DFT-r2SCAN run on CuCoSnSe₄ (copper cobalt tin selenide) (No. 74), +3% biaxial strain in the (001) plane finished: average volume per atom = 21.5 A^3/atom
DFT-PBEsol run on MnRuRhGe (F-43m), -3% biaxial strain in the (001) plane finished: average volume per atom = 12.9 A^3/atom